Computed values

Hf2ZrC2N in P-3m1
functional: rev-vdW-DF2
electronic density of states near the Fermi level (within about 0.4 eV): 0.160 states/eV per atom

TiW5Cu2 in P-4m2
functional: HSE06
mean atomic volume: 14.9 A^3/atom

Cu₄Pd₈Sc₃Y in Immm
functional: r2SCAN
average bond length from Y to its 12 closest atoms: 2.855 Å

Pt2Sn5 in R-3m
functional: OFR2
electronic density of states near the Fermi level (within about 0.2 eV): 0.379 states/eV per atom